DFT results

When the Fm3̄m calcium fluoride (111)/ML hafnium diselenide interface is calculated with r2SCAN+rVV10 (remark: this method missed its lab check), the zero-frequency relative permittivity of the film in the normal direction is 6.91.
When the Pmc2₁ ScAlN₂(110)/Im3̄m iron(110) interface is calculated with r2SCAN+rVV10 (remark: this method missed its lab check), the zero-frequency relative permittivity of the film in the normal direction is 10.3.
When the I4₁/amd zirconium silicate (110)/Fm3̄m titanium carbide (100) interface is calculated with r2SCAN+rVV10 (remark: this method missed its lab check), the zero-frequency relative permittivity of the film in the normal direction is 12.4.
We ran r2SCAN+rVV10 on the R3̄c lanthanum aluminate (101̄4) (distorted by relaxation)/P4₂/mnm iridium oxide (100) interface (remark: this method missed its lab check) and found that its zero-frequency relative permittivity of the film in the normal direction is 25.1.